trigonal CoAl3 (10-10) surface (P-3m1, no. 164), slab thickness = 14.6 Å
functional: r2SCAN
work function φ: 4.00 eV

PbSnSSe (R3m)
functional: PBEsol
atomic volume: 26.0 Å^3/atom

monoclinic Y3Ge2Si2 (001) surface (C2/m, no. 12), slab thickness = 20.0 Å
functional: PBEsol
calculated energy band gap: 0.00 eV

hexagonal La6ZnBi2 (10-10) surface (P-62m, no. 189), slab thickness = 22.4 Å
functional: HSE06
remark: doubtful: it includes the strain energy of another functional's geometry
E_surf: 0.73 J m⁻²

MoOBrCl3 (P1)
functional: LDA
calculated energy band gap: 0.88 eV

hexagonal Sc3Zr (11-20) surface (P-6m2, no. 187), slab thickness = 6.5 Å
functional: r²SCAN+SOC
work function φ: 3.12 eV

orthorhombic MgZr3Ir2NiGa2 (Amm2, no. 38)
functional: r2SCAN
average DOS within approximately ±0.4 eV of the Fermi level: 0.529 states/eV per atom

InCrS3, two-dimensional crystal
functional: PBEsol
IP: 5.98 eV